First-principles data

Crystal, Symmetry, Theory, Unit-cell parameter a [Å], Cell length c [Å], ρ [g/cm³], Mean nearest-neighbour distance [Å], expt.
δ-molybdenum mononitride, P63mc, PBEsol, 5.684, 5.620, 9.289, 2.131, "a = 5.725, c = 5.608 Å (hexagonal, superstructure cell with doubled axes); MoN (hexagonal): density 9.2 g/cm³ (298 K)"